First-principles data

| formula | symmetry | case | functional | remark | result | experiment |
|---|---|---|---|---|---|---|
| ordered Cu5Al0.5In0.5 | P-62m | - | DFT (PBEsol) | - | reflectance at 589 nm 78.25 %; extinction coefficient at 589 nm 3.805; refractive index at 193 nm 1.220; extinction coefficient at 193 nm 1.785 | - |
| HfAgZn2 | Fm-3m | - | r2SCAN meta-GGA | - | reflectance at 589 nm 47.73 %; refractive index at 589 nm 2.631; extinction coefficient at 589 nm 2.637; refractive index at 193 nm 1.578; extinction coefficient at 193 nm 2.056 | - |
| Pb2FeTaO6 | P4/mmm | under biaxial strain of -3.6% in the (110) plane | MS2 | not the ground state; doubtful: the run may have ended in a false, metastable or unconverged electronic or spin state | reflectance at 589 nm 26.79 %; refractive index at 589 nm 3.116; extinction coefficient at 589 nm 0.291; refractive index at 193 nm 2.113; extinction coefficient at 193 nm 1.987 | - |
| La5CoSn | P4/mmm | under biaxial strain of -3.6% in the (001) plane | DFT (PBEsol) | - | reflectance at 589 nm 63.12 %; refractive index at 589 nm 2.792; extinction coefficient at 589 nm 3.987; refractive index at 193 nm 0.826; extinction coefficient at 193 nm 2.110 | - |
| fcc Au | - | under biaxial strain of -1.5% in the (111) plane | MVS | - | reflectance at 589 nm 92.80 %; refractive index at 589 nm 0.215; extinction coefficient at 589 nm 3.234; refractive index at 193 nm 1.351; extinction coefficient at 193 nm 1.212 | unstrained Au (Fm-3m): refractive index = 0.18 (at 590 nm, electropolished) |
| γ-Si3N4 | Fd-3m | under biaxial strain of -1.5% in the (111) plane | HSE06+BSE | - | reflectance at 589 nm 15.07 %; refractive index at 589 nm 2.269 | unstrained Si3N4 (phase not stated): refractive index = 2.04 (at 500 nm, 298 K) |
| Sn2STe | R-3m | - | DFT-LDA | - | reflectance at 589 nm 68.41 %; refractive index at 589 nm 4.078; extinction coefficient at 589 nm 5.084; refractive index at 193 nm 1.259; extinction coefficient at 193 nm 1.696 | - |
| Lu3ScSb4 | Pm-3m | +3% uniaxial deformation along [111] | r2SCAN meta-GGA | - | reflectance at 589 nm 41.10 %; refractive index at 589 nm 3.656; refractive index at 193 nm 1.486; extinction coefficient at 193 nm 1.941 | - |
| CoN | F-43m | - | DFT (PBEsol) | - | reflectance at 589 nm 67.85 %; extinction coefficient at 589 nm 4.274; refractive index at 193 nm 1.214 | - |
| SnGeS3 | P-31m | - | r2SCAN+rVV10 | - | reflectance at 589 nm 27.75 %; refractive index at 589 nm 3.129; extinction coefficient at 589 nm 0.524; refractive index at 193 nm 1.925; extinction coefficient at 193 nm 2.312 | - |
| SnTe | P6_3/mmc | starting prototype: NiAs | OFR2 | - | reflectance at 589 nm 64.17 %; refractive index at 589 nm 4.922; extinction coefficient at 589 nm 4.459; refractive index at 193 nm 0.525; extinction coefficient at 193 nm 1.924 | SnTe (rock salt, Fm-3m): refractive index = 6.5 (300 K) |
| KO2I | C2/c | - | MGGAC | - | reflectance at 589 nm 10.99 %; refractive index at 589 nm 1.992; extinction coefficient at 589 nm 0.019; refractive index at 193 nm 1.711; extinction coefficient at 193 nm 0.314 | - |